compound; space group; case; method; remark; result
CrCo5; -; (100) film, about 7 Å thick ({110} on the underlying cubic axes), with Rh for the outermost Co; PBEsol+DMFT; -; "maximum long-time d-shell magnetic moment in the paramagnetic phase 0.563 μB; maximum instantaneous local moment of a d shell 2.121 μB; quasiparticle mass renormalisation 1.630"
ZrTi3Ni8; Immm; -; r2SCAN meta-GGA; -; ΔH_f -0.36 eV per atom
manganese palladium oxide MnPdO₄; C2/m; -; r2SCAN+rVV10; not the ground state; average spacing between neighboring layers 4.324 Å
Ca₂Au₄Ga₃Sn intermetallic; C222; Au-site Cu (site 3 of 3), on 1 of 12 sublattice sites; r2SCAN meta-GGA; -; N(E) within ~0.4 eV of E_F 0.370 states/eV per atom
niobium molybdenum vanadium sulfide Nb₂MoVS₈; P6̄m2; S-site P (site 2 of 4), on 1 of 24 sublattice sites; HSE06+D3(BJ); -; "N(E) within ~0.4 eV of E_F 0.200 states/eV per atom; degree of spin polarisation around E_F -36.64 %; maximum spin magnetic moment on a single atom 1.083 μB"
W2TiMoS8; P3m1; Bi substituting for Mo, 1 in 4; optB86b-vdW; doubtful: it includes the strain energy of another functional's geometry; substitutional energy 6.21 eV
TiV2NiSi2; R-3m; (11-20) surface, 3.7 Å film; r2SCAN meta-GGA; -; "mean nearest-neighbor separation 2.229 Å; height difference between the highest and lowest nuclei in the film 3.240 Å; shortest nearest-neighbor distance 1.856 Å"
Fe₆B₂Ge; Immm; B-site Ga (next to 1 B and 8 Fe), on 1 of 8 sublattice sites; HSE06 hybrid DFT; -; "N(E) within ~0.4 eV of E_F 0.294 states/eV per atom; degree of spin polarisation around E_F -28.55 %; total spin moment per cell 67.46 μB; maximum spin magnetic moment on a single atom 3.105 μB"